Calculated properties

[HSE06] Li2MgTiO4 [P4/nmm, #129]: theoretical band gap = 3.82 eV
[a learned potential, which relaxed it where DFT didn't] LiNi2H3 [C2/c]: MLIP-optimized volume = 6.40 Å^3/atom, formation energy ΔEf predicted by a machine-learned interatomic potential (MLIP) for its own relaxed structure = -0.177 eV per atom, ML-predicted energy above hull at the ML-relaxed geometry = 23 meV atom⁻¹
[PBE] Ce3NbP5 [P63/mcm, #193]: magnetic moment per atom = 0.00 μB per atom
[PBE] ZrO2 [Fd-3m, #227]: magnetic moment per atom = 0.00 μB per atom
[r²SCAN] CaRuSiH [P4/nmm, #129]: mean atomic volume = 16.5 Å^3/atom
[r²SCAN] LiLu2NbO6 [R3, #146]: E_f = -3.28 eV per atom
[PBE] Sr2YBiO6 [Fm-3m, #225]: mean atomic volume = 15.7 Å^3/atom
[r²SCAN] Li2MnPt2 [I4/mmm]: E_f = -0.58 eV per atom
[r²SCAN] NaLaNbMoO6 [P21, #4]: calculated density = 5.88 g/cm3, energy above the convex hull of competing phases = 41 meV atom⁻¹, atomisation energy per atom = 6.21 eV per atom
[r²SCAN] LiBC4N4 [P-43m]: magnetic moment per atom = 0.00 μB per atom
[r²SCAN] La2Cd7Bi7 [Cm, #8]: mean atomic volume = 33.5 Å^3/atom
[r²SCAN] VH2 [P63/mmc, #194]: maximum atomic magnetic moment μ_max = 0.77 μ_B, magnetisation μ0M = 0.00 T, spin polarization ratio at the Fermi energy (absolute value) = 0.0 %